Simulation summary

When CsClF [I4/mmm, no. 139] is calculated with r²SCAN, the mean atomic volume is 28.7 Å3/atom.
When YScIrNi [F-43m, no. 216] is calculated with GGA-PBEsol, the mean atomic volume is 17.5 Å3/atom.